Simulation summary

| Compound | Symmetry | System | Functional | Lattice constant a [Å] | Lattice constant c [Å] | Mean distance from the doped site to its 11 nearest neighbours [Å] | Change in volume per atom [%] |
|---|---|---|---|---|---|---|---|
| Mn5Si3-type Zr5Si3 | P63/mcm | Mn substituting for Si, 1 in 12 | DFT-r2SCAN | 8.006 | 5.591 | 2.936 | 0.633 |